Calculated properties

K₃Na₂HgF₉ (space group P3̄m1) was studied in DFT-HSE06, where its calculated electronic band gap equals 0.8 eV.

Within DFT-r2SCAN, MoCrC (space group P2₁/c) is found to have an elastic stiffness C46 of 24.4 GPa.

Within DFT-r2SCAN, Pd₆AlBi (space group P4/mmm) is found to have a maximum ρλ over the transport axes of 41.9 ×10⁻¹⁶ Ω m².

Co(SO₄)F (space group P1̄) was studied in DFT-HSE06, where its magnitude of the largest Co magnetic moment within atomic spheres equals 3.16 μ_B.

Within DFT-r2SCAN, LiAcPd₂Ge₂ (space group P3̄m1) is found to have an enthalpy of formation of -0.8 eV per atom.

Within r2SCAN+rVV10, C₆H₅N₂Cl (space group P1̄) is found to have a shear modulus of elasticity of 4.6 GPa, a Young's modulus of elasticity of 12.5 GPa, a Poisson's ratio ν of 0.35, a crystallographic density Dx of 1.49 g cm⁻³, a modulus of hydrostatic compression of 13.2 GPa and a universal anisotropy index A^U of 3.8.

Within DFT-r2SCAN, Gd₂Ir₂Cu (space group Immm) is found to have a total magnetic moment per atom of 2.9 Bohr magnetons per atom.

RbCuIrCl₆ (space group C2) was studied in r2SCAN+rVV10, where its spin-orbit-corrected cohesive energy E_coh equals 3.27 eV per atom.

Within DFT-r2SCAN, LaPtZn₂Ge (space group Imm2) is found to have a n(Zn 3d) per atom summed over filled states of 9.9, a centroid of the occupied Zn 3d PDOS (EF = 0) of -7.37 eV, a n(Ge 4s) per atom summed over filled states of 1.5, a centroid of the occupied Ge 4s PDOS (EF = 0) of -8.90 eV, a n(Ge 4p) per atom summed over filled states of 3.4 and a centroid of the occupied Ge 4p PDOS (EF = 0) of -2.97 eV.

LaAg₈Te₆ (space group R3̄) was studied in r2SCAN+rVV10, where its bulk elastic modulus equals 33 GPa.

Within DFT-r2SCAN, Ti₅Ta₂Rh (space group Fmm2) is found to have a tantalum electric field gradient (Vzz) of 14.7 ×10²¹ V/m², a ηQ(Ta) of 0.60, a modulus of the tantalum nuclear quadrupole coupling e²Qq/h of 1128 MHz, a Ta NQR frequency ν_NQR (highest line) of 233 MHz, a rhodium electric field gradient (Vzz) of -1.76 ×10²¹ V/m² and a ηQ(Rh) of 0.41.

Within r2SCAN shifted to the HSE06 gap, Al₈Ta₆O₂₇F (space group P1) is found to have a static refractive index n(0) of 2.13, an electronic dielectric constant of 4.54, a refractive index n (λ = 589 nm) of 1.82, a long-wavelength Δn of 0.070, a refractive-index anisotropy at 589 nm of 0.093 and an E_onset (direct absorption, α = 1/μm) of 1.41 eV.

119Sn Mössbauer spectroscopy of ordered SnSe₀.₈S₀.₂ (space group I4/mmm) was studied in r2SCAN+rVV10, where its ⟨δ⟩ relative to CaSnO₃ or SnO₂ equals 3.70 mm/s.

W5Mo7 (space group P2/m) was studied in DFT-r2SCAN, where its ratio of absorption cross-section to particle volume for a small sphere suspended in water at wavelengths of 400 to 700 nm equals 9.4 μm²/μm³ and its ratio of absorption cross-section to particle volume for a small sphere suspended in water at wavelengths of 700 to 1350 nm equals 5.0 μm²/μm³.

Within r2SCAN+rVV10, C₈H₆BrN₃O₂ (space group P1̄) is found to have an electron DOS mass mde of 5.4 m_0, a Nc at 300 K of 3.1e+20 per cm³, an energy separation between the two lowest conduction bands of 0.24 eV, a hole effective mass of 3.3 m_0, a density of states effective mass of holes of 3.3 m_0 and an effective density of states at the valence band edge at 300 K of 1.5e+20 per cm³.

Within DFT-r2SCAN, Sc5HfAs6 (space group C2/m) is found to have an intensity reflection coefficient at 450 nm of 41 %, an intensity reflection coefficient at 550 nm of 42 %, an intensity reflection coefficient at 633 nm of 40 % and an intensity reflection coefficient at 650 nm of 40 %.